With PBE, we obtain for tetragonal Cu₃Mg₂O₅ [I4̄m2] a magnetic moment of 0.0 μB/atom.

With HSE06, we obtain for R-phase bismuth ferrite ((0001) in-plane biaxial strain of -2.25%) a theoretical band gap E_g of 3.4 eV.

Calculations on trigonal ZnMgO₂ [P3̄m1] (-1.2% [112̄0] uniaxial strain) with PBEsol (remark: without LO-TO splitting) yield a top zone-centre optical mode of 647 1/cm.

Calculations on an ultrathin sheet of SnBa₃O₄ (uniaxial Δa/a_0 = -1%, with a the shortest lattice vector) with LAK (remark: doubtful) yield an EA of 3.3 eV.

Calculations on trigonal Mo₂W₂S₃Se₅ [P3m1] ((0001) in-plane biaxial strain of +0.8%) with PET-OMAD-S+D3(BJ) (machine-learned potential) yield an average volume per atom of 18 Å3/atom.

Calculations on trigonal SbB₂P₃ [P3m1] (in the GaB₂P₃ lattice) with PBE yield an average nearest-neighbour interatomic distance of 2.003 Å and a mean distance d_avg of the 4 nearest atoms from the Sb site of 2.513 Å.

With PBEsol, we obtain for a sheet of SnHfS2Se2 a formation energy from the elements of -0.9 eV atom⁻¹.

With rev-vdW-DF2+U, we obtain for rhombohedral ZrMnO₃ [R3̄] a magnetic moment of 0.0 μB/atom.